formula  symmetry  case  method  result
Hf₂CrN₃  Immm  (010)-oriented surface, 8.9 Å slab  N12  electron work function 2.41 eV
Cs₄Mg₂Cd₂Sb₃As  Fmm2  -  PET-OMat-S (machine-learned potential)  Hill-averaged shear modulus GH 11.11 GPa; isotropic Young's modulus in the Voigt–Reuss–Hill (VRH) scheme 27.05 GPa; highest Γ-point phonon frequency of the simulation cell 221.0 cm-1; formation energy referenced to the P4̄m2 phases of Cs₂MgCdAs₂ and Cs₂MgCdSb₂ 6.696 meV per atom; Poisson's ratio (Voigt–Reuss–Hill average) 0.218; vL (polycrystal) 2.556 km s⁻¹
Zr₃Ni₄As₂Sb₂  I4̄2m  -  r2SCAN0  calculated bandgap 1.39 eV
NaBi2  Fd-3m  Pb substituting for Bi, 1 in 16  SevenNet-l3i5 (machine-learned potential)  substitution energy E_sub -0.06 eV